Simulation summary

We ran LAK on r²SCAN geometries on an O atom (bonded to 2 In, 1 Ga and 1 Zn at 1.88 to 2.51 Å) in non-crystalline InGaZnO4 formed by cooling at 3 kelvin per picosecond (defect-free, quenched sample 5) (remark: such values missed their lab check; a learned potential made the glass) and found that its C_Q(¹⁷O) is -2.02 MHz.
We ran r2SCAN on an O atom (bonded to 2 In and 1 Ga; 1.80 Å from the defect) at interstitial H (charge +1; as a hydroxyl; nearest metals Zn at 2.5 Å, Zn at 2.6 Å, Ga at 2.7 Å, In at 2.7 Å and In at 2.9 Å) in amorphous In-Ga-Zn oxide (In:Ga:Zn = 2:2:1) (remark: such values missed their lab check; a learned potential made the glass) and found that its C_Q(¹⁷O) is -3.92 MHz and its EFG asymmetry parameter η is 0.83.
When an O atom (bonded to 3 In and 1 Ga; to 4 In and 1 Ga without the defect; 2.87 Å from the defect) at an O vacancy holding two H (charge +2; as one H on metal and a hydroxyl; the missing O was bonded to 4 In; nearest metals In at 2.1 Å, In at 2.2 Å, In at 2.3 Å, In at 2.6 Å and In at 3.6 Å) in a-In-Ga-O (cation ratio In:Ga = 2:1) is calculated with HSE06 on r²SCAN geometries (remark: such values missed their lab check; a learned potential made the glass), the C_Q(¹⁷O) is 0.89 MHz.
When an O atom (bonded to 1 In, 1 Ga and 1 Zn; 2.74 Å from the defect) at interstitial H (charge -1; as a hydroxyl; nearest metals Zn at 2.6 Å, In at 2.6 Å, In at 2.7 Å, Ga at 2.8 Å and Ga at 3.1 Å) in amorphous multicomponent oxide with In, Ga and Zn cations in a mole ratio of 4:2:3 is calculated with LAK on r²SCAN geometries (remark: such values missed their lab check; a learned potential made the glass; it may ionize in a larger cell; metals trap two of the electrons, and in HSE06 such forms are almost never as stable as charge +1), the C_Q(¹⁷O) is 2.92 MHz.
We ran r2SCAN on an O atom (bonded to 2 In and 1 Ga; 3.06 Å from the defect) at interstitial H (charge -1; as H on metal; nearest metals Ga at 1.5 Å, Ga at 2.2 Å, Ga at 2.8 Å, Ga at 3.1 Å and Ga at 3.7 Å) in a-In-Ga-O (cation ratio In:Ga = 1:2) (remark: such values missed their lab check; a learned potential made the glass; usually not the lowest form at this charge; includes a lasting rearrangement of the glass) and found that its C_Q(¹⁷O) is 5.34 MHz and its EFG asymmetry parameter η is 0.27.
We ran HSE06 on r²SCAN geometries on an O atom (bonded to 1 In and 3 Zn; 3.52 Å from the defect) at interstitial H (charge +1; as a hydroxyl; nearest metals Zn at 2.3 Å, In at 2.5 Å, Zn at 2.6 Å, In at 2.7 Å and Zn at 3.2 Å) in amorphous In-Ga-Zn oxide (In:Ga:Zn = 1:1:2) (remark: such values missed their lab check; a learned potential made the glass) and found that its C_Q(¹⁷O) is 1.29 MHz.
When an O atom (bonded to 4 In; 2.85 Å from the defect) at an O vacancy holding one H (charge +1; as H on metal; the missing O was bonded to 3 In; nearest metals In at 1.8 Å, In at 2.1 Å, In at 3.5 Å, In at 3.6 Å and In at 3.6 Å) in a-In-Zn-O (cation ratio In:Zn = 2:1) is calculated with r2SCAN (remark: such values missed their lab check; a learned potential made the glass; includes a lasting rearrangement of the glass), the C_Q(¹⁷O) is 2.83 MHz and the EFG asymmetry parameter η is 0.52.
We ran HSE06 on r²SCAN geometries on an O atom (bonded to 1 In and 2 Zn; 3.07 Å from the defect) at an O vacancy holding one H (charge +1; as H on metal; the missing O was bonded to 1 In, 1 Ga and 2 Zn; nearest metals Zn at 2.0 Å, Zn at 2.0 Å, In at 2.5 Å, Ga at 2.9 Å and Ga at 3.2 Å) in amorphous multicomponent oxide with In, Ga and Zn cations in a mole ratio of 3:1:2 (remark: such values missed their lab check; a learned potential made the glass; the sign means little, as η is near 1) and found that its C_Q(¹⁷O) is 4.62 MHz.